{"compound": "Rh4CuAl5", "space_group": "P4/mmm", "system": "(110) surface, 8.4 Å film", "method": "SevenNet-0 (machine-learned potential)", "surface energy σ [J/m^2]": 1.52}
{"compound": "SrMgAu (001)", "space_group": "Pnma", "system": "d_slab = 13.4 Å", "method": "DFT (PBEsol)", "surface energy σ [J/m^2]": 0.74}
{"compound": "VWGeSi₃ (010)", "space_group": "Amm2", "system": "d_slab = 4.5 Å", "method": "DFT (r2SCAN)", "remark": "doubtful: it includes the strain energy of another functional's geometry", "surface energy σ [J/m^2]": 2.00}
{"compound": "Sr₂Rh₃Sb₄ (001)", "space_group": "Fmmm", "system": "d_slab = 13.3 Å", "method": "DFT (PBEsol)", "surface energy σ [J/m^2]": 0.30}
{"compound": "La2NiAu2", "space_group": "C2/m", "system": "(010) surface, 4.0 Å film", "method": "DFT (PBEsol)", "surface energy σ [J/m^2]": 1.10}
{"compound": "SrNi₄P₂ (001)", "space_group": "P4₂/mnm", "system": "d_slab = 7.0 Å", "method": "PET-OMat-S (machine-learned potential)", "surface energy σ [J/m^2]": 1.30}
{"compound": "Zr₂Ti₃N₅ (010)", "space_group": "Immm", "system": "d_slab = 4.4 Å", "method": "PET-OMat-S (machine-learned potential)", "surface energy σ [J/m^2]": 1.15}
{"compound": "SrHfIr₂Al (100)", "space_group": "I-4m2", "system": "d_slab = 12.7 Å", "method": "SevenNet-0 (machine-learned potential)", "surface energy σ [J/m^2]": 1.15}
{"compound": "InGeO₃ (10-10)", "space_group": "P-31m", "system": "d_slab = 9.2 Å", "method": "hybrid DFT (HSE06)", "surface energy σ [J/m^2]": 1.06}
{"compound": "TaW₂MoN₄ (11-20)", "space_group": "P-6m2", "system": "d_slab = 7.1 Å", "method": "DFT (PBEsol)", "surface energy σ [J/m^2]": 2.84}
{"compound": "UO3", "space_group": "P212121", "system": "(100) surface, 13.0 Å film", "method": "DFT (PBEsol)", "surface energy σ [J/m^2]": 0.71}
{"compound": "YAgSe2", "space_group": "P-421m", "system": "(100) surface, 6.6 Å film", "method": "r²SCAN+rVV10", "remark": "doubtful: it includes the strain energy of another functional's geometry", "surface energy σ [J/m^2]": 0.66}
{"compound": "Mg5STe4", "space_group": "I-4m2", "system": "(100) surface, 6.7 Å film", "method": "DFT (PBEsol)", "remark": "doubtful: the cells may differ in a second way, such as a distortion that only some of them made, so their differences needn't come from the stated change", "surface energy σ [J/m^2]": 0.41}
{"compound": "SrPtZn", "space_group": "P63/mmc", "system": "(11-20) surface, 4.3 Å film", "method": "DFT (PBEsol)", "surface energy σ [J/m^2]": 0.90}
{"compound": "Ru₂Rh₂Co₃ (11-20)", "space_group": "R3m", "system": "d_slab = 5.2 Å", "method": "DFT (r2SCAN)", "remark": "doubtful", "surface energy σ [J/m^2]": 2.50}
{"compound": "IrAl₆Si₂ (10-10)", "space_group": "P-62m", "system": "d_slab = 5.8 Å", "method": "DFT (PBEsol)", "surface energy σ [J/m^2]": 1.10}